First-principles data

## baddeleyite-type hafnium oxide, (Y_Hf + C_O) complex, charge 0, spin 1/2, on the O site with 3 Hf at a mean 2.08 Å, about C1 symmetry, nucleus: O with 1 C at 1.47 Å and 3 Hf at 2.22 Å, 1.47 Å from the atom with the most spin
DD-PBE0 on HSE06 geometries results
¹⁷O A_iso: -8.88 MHz
anisotropic ¹⁷O hyperfine coupling constant b (A∥ = a + 2b): -11.2 MHz
nuclear quadrupole coupling constant of ¹⁷O: -7.42 MHz
spin-up minus spin-down electron count in the atom's Voronoi cell: 0.067 electrons

## α-Al2O3 (space group R-3c), Ca on Al's site next to N on O's site, charge +1, spin 1/2, about C1 symmetry, nucleus: O with 1 N at 1.42 Å and 2 Al at 1.87 to 2.07 Å, 1.42 Å from the atom with the most spin
DFT-HSE06 results
remark: this charge is never the stable one
¹⁷O A_iso: -8.67 MHz
anisotropic ¹⁷O hyperfine coupling constant b (A∥ = a + 2b): -15.5 MHz
nuclear quadrupole coupling constant of ¹⁷O: -13.9 MHz
η: 0.49
spin-up minus spin-down electron count in the atom's Voronoi cell: 0.071 electrons
s-orbital spin population in the atom's PAW sphere: 0.001 electrons